Calculated properties

Calculations on the band of the Si-H stretch of SiH bonded to three Si (2 modes per cell) at the reacting site after the step Cl* + H* → HCl(g) (with one atom from each of two neighbouring top atoms that aren't dimerised (SiH-Cl and SiH-H); each site atom also has an outer H) on Si(001)-(2×1):H surface (termination intact outside the sites involved) (cell area 2.4 nm²) with rev-vdW-DF2 (remark: the product may have lower forms) yield a harmonic wavenumber (intensity-weighted mean) of 2081 cm-1.
Calculations on an O vacancy holding one H (charge 0; as H on metal; the missing O was bonded to 2 In and 1 Zn; nearest metals Zn at 1.9 Å, In at 2.2 Å, In at 2.2 Å, In at 3.2 Å and Zn at 3.2 Å) in a-InGaZnO4 at a low density of 5.53 g/cm³ with LAK on r²SCAN geometries (remark: not checked against measurements; a learned potential made the glass; it may ionize in a larger cell; this form is never the stable one in HSE06) yield a standard deviation of the whole ESR pattern from In, Ga and H hyperfine splittings of 934.0 mT, a standard deviation of the whole ESR pattern from In, Ga and H hyperfine splittings (without the nucleus that adds most) of 18.0 mT and a participation ratio of the spin (as a share of a cell of about 170 atoms) of 0.022.
With r²SCAN+rVV10, we obtain for the etch step HF(g) → F (on 1 In) + H (on 1 As) (HF splitting its H-F bond, starting over In and As) on adsorbate-free In0.5Ga0.5As(110) (1.46 nm² surface cell) (remark: the alloy is an ordered stand-in; charges from the smooth valence density) a total Bader charge of the atoms that came from the gas (at the transition state) of -0.50 e and a total Bader charge of the atoms that came from the gas (with the products adsorbed) of -0.91 e.
Calculations on Hf(OMe)4 adsorbed on hydroxylated monoclinic HfO2(-111), with 2.3 terminal OH and 2.3 bridging OH per nm² (coverage 0.76 per nm², intact) with r²SCAN+rVV10 (remark: not checked against measurements; counts from the monomer, though the vapour can be largely dimers; a bond of the surface opens) yield an adsorption energy (negative if bound) of -4.29 eV.
With PBEsol on r²SCAN geometries, we obtain for one impact of a neutral 25 eV Ar atom on amorphous SiO2 with 1.4 free OH groups per nm² (incident along the normal, on a line that passes 0.34 Å from O 0.6 Å below the top and 1.46 Å from Si 1.2 Å below the top, slab at 0 K, at the moment of the greatest force on the projectile) (remark: not checked against measurements; one trajectory, not a mean; a learned potential made the glass) a potential energy (relative to the slab at rest and the projectile far away) of 8.46 eV.
With PBEsol on r²SCAN+rVV10 geometries, we obtain for a free-standing (110) slab of monoclinic (P21/c) Hf0.5Zr0.5O2 with 6 cation layers (bare, with alternating planes of hafnium and zirconium) (remark: not checked against measurements) a surface energy (mean of both faces) of 1.4 J/m², an energy relative to the bulk monoclinic (P21/c) phase of 572.1 meV per cation, an energy of the crystal that it was cut from relative to the bulk monoclinic (P21/c) phase of 0.1 meV per cation and a magnitude of the difference between its faces' vacuum levels of 0.01 eV.
With PBE0-D3(BJ), we obtain for gaseous ScCl2(NH2) a Sc-Cl distance (centre to ligand) of 2.300 Å, a Sc-N distance (centre to ligand) of 1.941 Å, an intrinsic atomic orbital charge on the central Sc of 1.35 e and a Bader charge on the central Sc of 2.01 e.
With HSE06 at r²SCAN's lattice, we obtain for the C–C complex (C_i–C_i) in 4H-silicon carbide (4H polytype, charge +2, Cs symmetry, local vibrational mode: the highest of 4, shared by the defect's C and C) a harmonic wavenumber of 1902 cm-1.